DFT results

At the hybrid DFT (HSE06) level, a (001)-oriented film of Au3 In1 (about 10 Å thick, with Al for the outermost In) (remark: doubtful) shows a work function of 5.0 eV. At the hybrid DFT (HSE06) level, Ge1 N6 Si1 Sr6 in R3 shows a computed band gap of 0.8 eV. At the DFT (PBEsol) level, Cu2 Mn1 Ni1 in I4/mmm shows a lattice constant a of 3.510 Å, a lattice constant c of 7.428 Å, a density of 8.736 g/cm³, a mean distance to the nearest neighbour of 2.482 Å and a shortest distance between two atoms of 2.482 Å. According to r2SCAN+SOC, C5 Hf4 Nb1 in I4/m has a density of states within about 0.4 eV of the Fermi level of 0.197 states/eV per atom. According to DFT (r2SCAN), a neutral Ti antisite on the Ta site (Ti(Ta)) in Al4 Ru1 Ta1 Ti2 in Pmm2 (32-atom cell) has a mean outward shift of the defect site's first shell of neighbours of -0.010 Å and a largest shift of a host atom of 0.029 Å. At the DFT (PBEsol) level, Co2 Cu6 Ni3 Pt5 in P1 shows an energy of formation of 0.0 eV/atom. At the DFT (r2SCAN) level, Sc substituting for Y (site 1 of 2) in hexagonal YGaO3 in P63cm (1 in 6) shows a lattice constant a of 5.998 Å, a lattice constant c of 11.59 Å, a mean distance from the doped site to its 7 nearest neighbours of 2.196 Å and a change in volume per atom of -2.070 %. At the DFT (PBEsol) level, Ag3 Au5 Ca2 In4 Mg2 in Cm shows a density of states within about 0.4 eV of the Fermi level of 0.334 states/eV per atom and an energy of mixing from CaMgAu4In2 and CaMgAg4In2 in the R-3m structure of -19.45 meV/atom. At the PET-MAD-S 1.6 (machine-learned potential) level, the (11-20) surface of SrCaAu2Ga2 in P-3m1 (4.6 Å film) shows a surface energy of 0.9 J/m2. According to DFT (r2SCAN), a (001) slab of Nb1 Ti1 in P4/nmm (12.8 Å film) has a density of states within about 0.2 eV of the Fermi level of 1.401 states/eV per atom. At the HISS level, a neutral vacancy on the Zn sublattice (V(Zn)) in Ca3 Pt7 Zn2 in C2/m (36-atom cell) shows a density of states within about 0.4 eV of the Fermi level of 0.375 states/eV per atom. According to DFT (r2SCAN), a (100) slab of Al2 As1 B1 P2 in I-4m2 (3.6 Å film) has a mean distance to the nearest neighbour of 2.102 Å, a distance between the film's outermost nuclei of 5.901 Å and a shortest distance between two atoms of 1.868 Å. At the rVV10 level, substitutional Bi on the Se site (Bi(Se)) (site 2 of 3) in Hf1 Se3 in P2_1/m (1 in 24) (remark: doubtful) shows a substitution energy of 1.0 eV. According to DFT (r2SCAN), the (110) surface of Y2SbTe in P4/mmm (12.2 Å film) has a work function of 3.2 eV. At the PBEsol+DMFT level, N3 O2 Ti8 in C2/m shows a largest lasting moment of a d shell in the paramagnet of 0.147 μB, a largest instantaneous moment of a d shell of 1.568 μB and a mass enhancement of the quasiparticles of 1.218. At the DFT (r2SCAN) level, substitutional Cu on the Zn site (Cu(Zn)) in In2 S2 Se2 Zn1 in P1 (1 in 5) shows a net spin moment of the cell of 1 μB and a largest spin moment on one atom of 0.331 μB.